| crystal | space group | theory | calculated band gap Eg [eV] |
|---|---|---|---|
| C15H12N2OS | P-1 | DFT-HSE06 | 2.35 |
| Bi(HF)(BF4)2F | P21/m | DFT-HSE06 | 7.69 |
| K2TlAuCl6 | P-1 | DFT-HSE06 | 1.28 |
| Sr2PtP3 | Fmmm | DFT-HSE06 | 0.00 |
| SrCu2GaF8 | P-1 | DFT-HSE06 | 0.00 |
| Fr2CrI6 | Fm-3m | r²SCAN+U+rVV10 | 0.00 |
| AgAsOSe | P21 | DFT-HSE06 | 2.11 |
| Ag(BF4)2 | C2/m | DFT-HSE06 | 2.99 |